DFT results

Compound  Symmetry  System  Functional  Remark  Result
one Co atom on free-standing monolayer GaSe with one Se vacancy in the upper face  -  -  HSE06+rVV10 on r2SCAN+rVV10 geometries  not checked against measurements; a trap on the path costs more to leave; from below, a trap on the path costs more to leave; leaving the opening costs more  barrier to pass through the sheet from where it lands (from above) 1.22 eV; barrier to pass through the sheet from where it lands (from below) 0.00 eV
the reaction CH2CCH* → CHCCH* + H* on Mo(110)  -  -  rev-vdW-DF2  not checked against measurements  reaction energy (each species adsorbed separately) -0.33 eV
amorphous SiO2 with 4.1 OH per nm²  -  band of the antisymmetric Si-O stretch of O bonded to two Si (one mode per cell) at the reacting site after the step O-H* + SiCl4 → O-SiCl3* + HCl, 1.5 nm² cell  rev-vdW-DF2  such values missed their lab check in r2SCAN+rVV10; one small patch, and a learned potential made the glass; the product may have lower forms  harmonic wavenumber 1119 cm-1
beta-Si3N4  P63/m  interstitial O next to interstitial O, charge 0, on the N site with 3 Si at 1.73 to 1.74 Å  DFT-r2SCAN  -  Bader charge of Si (one atom 3.6 Å from the defect's centre) 3.07 e; Bader charge of Si (one atom 4.0 Å from the defect's centre) 3.05 e; Bader charge of N (one atom 4.5 Å from the defect's centre) -2.30 e
polar o-HfO2 with 6.25% of the cations replaced by Al and 1.56% of the O sites left vacant as compensation  -  uniform cation-plane-crossing switching path through Pbcm (oxygen crosses), (001) film, ε_biax = +1%, one quasirandom Hf30Al2O63 cell  HSE06 on r2SCAN+rVV10 geometries  -  theoretical band gap (at the transition state) 5.11 eV
bare Ru(0001) vs. methylated amorphous SiO2 standing in for SiOCH, σ(Si-CH3) = 2.8 nm⁻², σ(OH) = 1.4 nm⁻²  -  initial uptake of bis(ethylcyclopentadienyl)ruthenium after the inhibitor butylphosphonic acid (100 Pa; a full layer wherever it stays), p_precursor = 10 Pa  transition-state theory on optB88-vdW//r2SCAN+rVV10 (no better than guessing on published processes)  r2SCAN+rVV10 missed its lab check on sticking probabilities; first steps on ideal surfaces, not a film's selectivity; one patch of a glass that a learned potential made; the slab may have a lower form; this approach missed its lab check on selectivity; uptake on Ru(0001) may be too low  log10 of the uptake rate on Ru(0001) over that on SiOCH (150 °C) -68.1; log10 of the uptake rate on Ru(0001) over that on SiOCH (250 °C) -55.5
CHCHCHCHCH on CO-precovered Rh(111) (4.0 CO/nm²)  -  1.01 nm² of surface per periodic cell  RPBE//rev-vdW-DF2  the same calculation in rev-vdW-DF2 missed its lab check on clean surfaces  formation energy (against CH4(g) and H2(g)) 6.09 eV; change in adsorption energy from the clean surface (positive if weaker) 0.08 eV
Gd-doped wurtzite Al0.75Sc0.25N with Gd on 8.33% of cation sites  -  zero stress, one Al32Sc12Gd4N48 special quasirandom structure (SQS), single-domain  DFT-r2SCAN  not checked against measurements  piezoelectric constant e33 2.23 C/m²; piezoelectric constant e31 -0.69 C/m²; piezoelectric constant e15 -0.30 C/m²; piezoelectric constant e31,f of a clamped film -1.89 C/m²
wurtzite zinc oxide  -  V_Zn defect, charge 0, spin 1, about Cs symmetry, nucleus: Zn with 4 O at 1.94 to 2.00 Å, 2.0 Å from the atom with the most spin, mean of 2 alike, the lower in isotropic coupling's size of 2 such  DFT-HSE06  -  quadrupole coupling eQVzz/h of ⁶⁷Zn 17.2 MHz; field-gradient asymmetry η 0.45; net spin on the atom (in its Voronoi cell) 0.004 electrons; net s spin on the atom (in its PAW sphere) -0.004 electrons; net p spin on the atom (in its PAW sphere) -0.006 electrons; net d spin on the atom (in its PAW sphere) 0.015 electrons
gaseous MoCl3(PMe3)2⁺  -  triplet, cation of: trichlorobis(trimethylphosphine)molybdenum  r2SCAN-D4//ωB97X-D3(BJ)  the singlet is spin-contaminated, so the true gap is probably about twice this  electronic energy of the singlet relative to the triplet 0.36 eV
amorphous InGaZnO4  -  In atom (neighbours O at 2.03, 2.12 and 2.21 Å; nearest metal Ga at 3.00 Å; 3.94 Å from the defect) with the most spin in its sphere at an O vacancy holding one H (charge 0; as H on metal; the missing O was bonded to 3 In and 1 Zn; nearest metals In at 2.1 Å, Zn at 2.3 Å, In at 2.5 Å, In at 2.8 Å and Ga at 3.0 Å)  LAK on r2SCAN geometries  not checked against measurements; a learned potential made the glass; the isotropic part lacks core polarization; this form is never the stable one in HSE06  isotropic ¹¹⁵In hyperfine coupling 6890 MHz; principal ¹¹⁵In hyperfine value (smallest in size) 6785 MHz; principal ¹¹⁵In hyperfine value (middle in size) 6789 MHz; principal ¹¹⁵In hyperfine value (largest in size) 7096 MHz
H2O adsorbed on bare Re(0001)  -  coverage 0.95 per nm², intact  rev-vdW-DF2  -  shortest bond from adsorbate O to surface Re 2.34 Å
(111)-oriented polar orthorhombic Hf0.5Zr0.5O2 (space group Pca2_1) between short-circuited (0001)-oriented ruthenium electrodes  -  6 cation planes thick, ordered alloy, hcp Ru strained to fit the film, abrupt single-domain model, polarization counted from cubic fluorite, with 1/2 N added for each outermost cation at its top interface  r2SCAN+rVV10  not checked against measurements; such voltages were far off in lab checks, mostly with the wrong sign  built-in voltage (top electron barrier minus bottom, at zero displacement field) 0.18 V
aqueous conversion of [Cu(NO3)(H2O)5]⁺ (octahedral, doublet, ligand bound by 1 O) to [Cu(NO3)(H2O)4]⁺ (square pyramidal, doublet, ligand bound by 1 O)  -  balanced by liquid water; ligand, in any protonation state: nitrate  r2SCAN-D4/SMD//B3LYP-D4 with no outer waters  not checked against measurements  standard Gibbs energy change at 25 °C 3.3 kJ/mol
hydroxylated monoclinic ZrO2(-111), with 4.5 bridging OH per nm²  -  Mo(C6H6)2 adsorbed, 1.33 nm² cell  rev-vdW-DF2//r2SCAN+rVV10  not checked against measurements; a structure isn't fully relaxed  molecular adsorption energy (negative if bound) -0.74 eV
elementary step CH3* + O* → CH2* + OH* on W(110)  -  -  optB88-vdW//rev-vdW-DF2  the same calculation in rev-vdW-DF2 missed its lab check  activation barrier from the separately adsorbed reactants 1.46 eV
gaseous GaMe(OH)⁻  -  singlet, anion of: hydroxo(methyl)gallium  ωB97X-D3(BJ)  -  zero-point energy 1.275 eV; lowest harmonic wavenumber 41 cm-1; highest harmonic wavenumber 3896 cm-1
Ge  Fd-3m  Zn on Ge's site at the 30° Shockley partial, Burgers vector 1/6⟨112⟩, line along ⟨110⟩, glide plane (111), core structure: glide set, with its core atoms paired along the line, one defect per 16.1 Å of line  DFT-r2SCAN  -  distance from Zn to its nearest atom (in the bulk, charge -2) 2.38 Å; Löwdin charge of Zn (in the bulk, charge -2) 1.28 e
reaction of adsorbed cyclopentadienyl to give adsorbed CHCHCHCHCH on the (111) surface of iridium  -  -  optB88-vdW//rev-vdW-DF2  not checked against measurements  reaction energy (each species adsorbed separately) 0.15 eV
polar o-HfO2 with 3.12% of the cations replaced by Sr and 1.56% of the O sites left vacant as compensation  -  (001)-oriented film at -2% biaxial strain, single Hf31SrO63 special quasirandom structure  r2SCAN+rVV10  -  effective coordination number of Sr 6.2; mean bond length of Sr 2.419 Å; effective coordination number of Hf 6.7; mean bond length of Hf 2.113 Å; effective coordination number of O 3.4; mean bond length of O 2.113 Å
diamond-structure Si (Fd-3m) in which B replaces 1.56% of the atoms (N_B = 7.7×10²⁰ cm⁻³)  -  periodic charge-neutral doping, pristine r2SCAN lattice constants, SOC not included  DFT-r2SCAN  not checked against measurements  dopant scattering potential for holes (rms matrix element times cell volume, between states 0.58 Å⁻¹ apart and 0.29 eV from the band edge) 30 eV Å³
CH2C(C)N(ads) → CH2CC(ads) + N(ads) on hexagonal MoSi2(10-11) (Si termination)  -  -  harmonic transition-state theory on optB88-vdW//rev-vdW-DF2  the same calculation in rev-vdW-DF2 missed its lab check on barriers  log10 of the forward rate constant in s⁻¹ (200 °C) -1.3; log10 of the forward rate constant in s⁻¹ (300 °C) 1.3; log10 of the forward rate constant in s⁻¹ (400 °C) 3.2; log10 of the backward rate constant in s⁻¹ (300 °C, per site at unit coverages) 6.1
single gas-phase pair of neutral Ar and Rh atoms  -  lowest electronic state found, positive when Rh carries the partial positive charge  scalar-relativistic r2SCAN  -  dipole moment (1.2 Å apart) 1.43 D; dipole moment (1.3 Å apart) 1.36 D; dipole moment (1.4 Å apart) 1.17 D; dipole moment (1.5 Å apart) 0.93 D; dipole moment (1.6 Å apart) 0.70 D; dipole moment (1.8 Å apart) 0.48 D
adsorbed SiHN(C(CH3)(NCH3))(CH3) on the (10-15) surface of ruthenium  -  -  r2SCAN+rVV10//rev-vdW-DF2  the same calculation in rev-vdW-DF2 missed its lab check; some starts fell apart, so it may be short-lived  formation energy (against CH4(g), NH3(g), SiH4(g) and H2(g)) 0.20 eV